DFT results

| compound | system | functional | remark | result |
|---|---|---|---|---|
| V_O plus 2 N replacing 2 neighboring O, near the a-SiO2/a-InGaZnO4 heterointerface | 0.8 Å into the amorphous InGaZnO4 from interface 1 | DFT-HSE06 | one site in one model; involves a charge at which two N have bonded as N2 or its anion; includes a wider rearrangement of the stack; an unsure charge correction; its depth differs with its charge; this method missed its lab check | transition level above valence band of amorphous InGaZnO4 (+6/0) 2.11 eV; transition level above valence band of amorphous InGaZnO4 (+5/0) 2.08 eV |
| SiH4 on Si-precovered Mo(321) (5.4 Si/nm²) | 1.11 nm² cell | RPBE//rev-vdW-DF2 | the same calculation in rev-vdW-DF2 missed its lab check on clean surfaces; an adsorbed state may be short-lived; it may split as it lands | adsorption energy (negative if bound) -0.92 eV |